Compound & Symmetry & Theory & Remark & Total magnetic moment per atom [μ_B/atom] \\
\hline
Tl$_{2}$Ag$_{5}$O$_{6}$ & P$\bar{3}$1m, No. 162 & DFT-r2SCAN & the magnetic order is undecided & 0.00 \\
Zn2Ru5Se10S2 & Pmn21 & DFT-r2SCAN & - & 0.00 \\
RbV$_{2}$As$_{2}$ & I4/mmm, No. 139 & r2SCAN+rVV10 & - & 0.00 \\
CsFeI$_{4}$ & I4$_{1}$/a, No. 88 & r2SCAN+U+rVV10 & - & 0.00 \\
trirutile-type LiFe$_{2}$F$_{6}$ & - & DFT-PBE & - & 0.00 \\
Lu$_{4}$P$_{2}$S$_{3}$ & Cm, No. 8 & DFT-r2SCAN & - & 0.00 \\
TiMn$_{6}$Ir$_{6}$ & Cmmm, No. 65 & DFT-r2SCAN & - & 0.00 \\
TaNiSi & P-62m & DFT-r2SCAN & - & 0.00 \\
Ta$_{4}$Ir$_{7}$Si$_{6}$ & Im$\bar{3}$m, No. 229 & DFT-PBE & - & 0.13 \\
CsTiBO$_{4}$ & F$\bar{4}$3m, No. 216 & DFT-HSE06 & - & 0.00 \\
IrSn & P21/m & DFT-PBE & - & 0.00 \\
Rb3(OH)3·2H2O & Imm2 & r2SCAN+rVV10 & - & 0.00 \\